Task: estimate the r2SCAN+D3(BJ) result for orthorhombic CuSiO$_{3}$ (copper metasilicate) in Pmma, orthorhombic (remark: not the ground state).
Answer: magnetic moment 0.20 μB per atom

Task: estimate the DFT (r2SCAN) result for tetragonal ordered Ta$_{0.5}$Nb$_{0.5}$B in P4/mmm, tetragonal.
Answer: density of states within about 0.4 eV of the Fermi energy 0.198 states/eV per atom and mixing energy relative to TaB and NbB in the Fm-3m structure -0.758 meV per atom

Task: estimate the DFT (PBEsol) result for $\mathrm{V_{Ga}}^{0}$ (7-fold site) in orthorhombic BaCo$_{2}$Ga$_{3}$ in Cmcm, orthorhombic (24-atom cell, from the pure elements).
Answer: defect formation enthalpy ΔH$_{f}$ 2.69 eV

Q: What does SevenNet-0 (machine-learned potential) give for orthorhombic BaMgO$_{5}$Y$_{2}$ in Immm, orthorhombic?
A: The lowest optical phonon frequency at Γ (imaginary shown as negative) is 54.24 cm⁻¹.

Q: What does hybrid DFT (HSE06) give for the (0001) facet of hexagonal Co$_{3}$La$_{3}$Sb in P6$_{3}$/m, hexagonal (6.4 Å film)?
A: The magnetic moment is 0.05 μB per atom.

Task: estimate the DFT (r2SCAN) result for the (100) surface of Nb6WRh in I4/mmm (4.6 Å film).
Answer: density of states within about 0.2 eV of the Fermi energy 1.201 states/eV per atom

Q: What does r2SCAN+rVV10 give for a neutral S vacancy (next to 2 Pb, 3 Rb and 1 Th) in Rb2ThPbS4 in P2/m (32-atom cell, from the pure elements)?
A: The defect formation enthalpy ΔH$_{f}$ is 4.11 eV.

Q: What does LC-ωPBE give for rhombohedral Al$_{2}$In$_{6}$P$_{7}$Sb in R3m, rhombohedral?
A: The calculated width of the largest electronic gap close to E$_{F}$ is 4.388 eV and the calculated highest occupied to lowest unoccupied eigenvalue gap is 4.388 eV.